crystal  space group  system  functional  remark  result  experimental value
Ti2GaC (titanium gallium carbide)  R3m  (11-20) surface plane, film thickness 9.1 Å  SOGGA  doubtful: it includes the strain energy of another functional's geometry  specific surface energy 2.60 J/m²  -
Cs2Li4AsSb  Pmm2  Pb at the Li position (Pb_Li) (next to 1 As, 3 Li and 2 Sb), 1 out of 16  r²SCAN  -  lattice parameter a 4.667 Å; lattice parameter b 7.348 Å; unit-cell parameter c 7.085 Å; average bond length at the dopant site (6 nearest neighbors) 3.062 Å; change in average atomic volume 2.909 %  -
Cs2HfBrI5  I4mm  Cl at the Br position (Cl_Br), 1 out of 4  GGA-PBEsol  -  calculated maximum gap around the Fermi energy 2.012 eV; calculated highest occupied to lowest unoccupied eigenvalue gap 2.012 eV  -
CsYCdBr6 (cesium yttrium cadmium bromide)  P312  -  GGA-PBEsol  -  modulus of rigidity (Hill average) 4.36 GPa; Hill-averaged Young's modulus 11.71 GPa; second-order elastic constant C11 23.44 GPa; second-order elastic constant C12 11.98 GPa; second-order elastic constant C13 9.61 GPa  -
Mg3Zn2Sn intermetallic  P4/mmm  (110) surface plane, film thickness 9.4 Å  HSE  doubtful: it includes the strain energy of another functional's geometry  specific surface energy 0.60 J/m²  -
La2AgAuSi2 (lanthanum silver gold silicide)  C2/m  -  PET-OMAD-S (machine-learned potential)  -  B_0 84 GPa  -
ZrIrSi (zirconium iridium silicide)  Pnma  (100) surface plane, film thickness 9.8 Å  HSE  -  DOS near E_F (about ±0.2 eV) 0.316 states/eV per atom  -
CaYIr  F-43m  (110) surface, 16.6 Å film  r²SCAN  -  specific surface energy 0.97 J/m²  -
Sc3As2S  C2/m  -  HSE12s  -  calculated E_g 0.00 eV  -
Fe5Co6In intermetallic  C2/m  -  PET-OMat-S (machine-learned potential)  -  atomic volume 12.1 Å³ per atom  -
BeZnSe2 (beryllium zinc selenide)  Pmc21  (010) surface plane, film thickness 19.8 Å  HSE  -  E_vac − E_VBM 6.17 eV  -
Sc2TiSnN (scandium titanium tin nitride)  P4/mmm  In at the Sc position (In_Sc), 1 out of 12  PET-OMat-S (machine-learned potential)  -  substitutional energy 3.02 eV  -
Rb2PtH6 (rubidium platinum hydride)  Fm-3m  Sr at the Rb position (Sr_Rb), 1 out of 16  DSH  doubtful: the k-mesh, or the interpolation on it, may be too coarse  calculated maximum gap around the Fermi energy 5.113 eV  -
SbSeCl  R-3m  -  DFT-LDA  -  electron band mass 0.24 m0  -
MgCdS2 (magnesium cadmium sulfide)  Pna21  (100) surface plane, film thickness 3.5 Å  GGA-PBEsol  -  specific surface energy 0.40 J/m²  -
Nb3CN2  P21  As substituting for N (site 1 of 2), 1 in 8  r²SCAN  -  DOS near E_F (about ±0.4 eV) 0.361 states/eV per atom  -
monoclinic KPbF2Br  No. 15  Rb substitutional on K, 1 in 6  GGA-PBEsol  -  substitutional energy 0.10 eV  -
cotunnite hafnium oxide  -  Cu at the Hf position (Cu_Hf), doped with 25% copper  HSE  -  calculated maximum gap around the Fermi energy 3.305 eV; calculated highest occupied to lowest unoccupied eigenvalue gap 0.366 eV; cell spin magnetic moment 1 μB; maximum site-projected spin moment 0.664 μB  undoped HfO2 (phase not stated): band gap = 5.68 eV (approximate value)
PdNiCu2 intermetallic  R-3m  (10-10) surface plane, film thickness 5.2 Å  r²SCAN  -  DOS near E_F (about ±0.2 eV) 0.650 states/eV per atom; spin polarization near the Fermi level -36.23 %; maximum site-projected spin moment 0.870 μB  -
SrCa4MgO6  C2/m  -  r²SCAN  -  hole effective mass (harmonic mean over directions) 0.899 m0; energy of mixing ΔE_mix (reference states: SrCa5O6 and SrMg5O6, both in space group C2/m) 39.74 meV atom⁻¹  -
calcium hexafluorotitanate  Fm-3m  (001) surface plane, film thickness 12.3 Å  HSE12s  -  electron affinity (EA) 4.14 eV  -
Ca2MgPd4Sb3  P-4m2  neutral Mg-on-Pd antisite (site 2 of 3), 30-atom cell  HSE  -  DOS near E_F (about ±0.4 eV) 0.307 states/eV per atom  -
Co2AlSi (cobalt aluminum silicide)  Fm-3m  -  PBEsol+DMFT  -  largest persistent d-electron local moment in the paramagnet 0.304 μB; max. d-shell μ_inst 1.322 μB  -
HfIrGe  Pnma  -  SG4  -  DOS near E_F (about ±0.4 eV) 0.527 states/eV per atom  -
Pd5Au2Cu  I4/mmm  neutral Cu vacancy, 32-atom cell  r2SCAN+SOC  -  DOS near E_F (about ±0.4 eV) 1.025 states/eV per atom  -
In3AlN4 (indium aluminum nitride)  Pm  neutral Al vacancy defect (Vac_Al) (site 1 of 2), 32-atom supercell, elemental reference states  MACE-MPA-0 (machine-learned potential)  -  ΔE_f 7.96 eV  -
Sc4AsTe3  I4/mmm  -  HSEsol  -  DOS near E_F (about ±0.2 eV) 0.392 states/eV per atom  -
NiCuAl  Cmcm  (001) surface, 3.8 Å film  HSE  doubtful: it includes the strain energy of another functional's geometry  specific surface energy 1.93 J/m²  -
Cd3Hg2S2Te3  R3m  (11-20) surface plane, film thickness 6.6 Å  vdW-DF2  doubtful: it includes the strain energy of another functional's geometry  specific surface energy 0.30 J/m²  -
NaBTiO4  I-4  Zn substituting for B, 1 in 5  HSE  doubtful: it includes the strain energy of another functional's geometry  substitutional energy 6.03 eV  -
SrAuAs (strontium gold arsenide)  P63/mmc  (11-20) surface plane, film thickness 8.9 Å  DFT-LDA  -  calculated E_g 0.52 eV  -
titanium disulfide  I41/amd  Gd at the Ti position (Gd_Ti), 1 out of 8  PBEsol+SOC  doubtful  cell spin magnetic moment 6.699 μB; maximum site-projected spin moment 6.690 μB; maximum magnitude of the site-projected orbital moment 0.035 μB  -